First-principles data

compound; space group; method; crystallographic density D_x [g/cm3]; average distance from each atom to its closest neighbor [Å]; unit-cell parameter a [Å]; cell parameter along the b axis [Å]; c lattice constant [Å]; lattice angle β of the conventional cell [°]
MgCdZn2Te3S; Cm; DFT (r2SCAN); 4.925; 2.536; 8.678; 8.569; 6.188; 90.27